Task: estimate the RPBE ΔSCF on r2SCAN+rVV10 geometries result for a surface Ir atom (bonded to 9 Ir, and to C of the adsorbate; 1.1 Å below the adsorbate-free surface's top heavy atom) beside intact adsorbed Pt(MeCp)Me3 on (2×2) phase of fcc-site O on Ir(111) at 1/4 ML coverage (adsorption density 0.98 nm⁻²) (remark: its lab check passed, but had no case like this).
Answer: Ir 4f7/2 BE (vs. EF, one-point calibration to experiment) 60.34 eV and Ir 4f7/2 chemical shift referenced to the substrate's own Ir 4f7/2 line -0.47 eV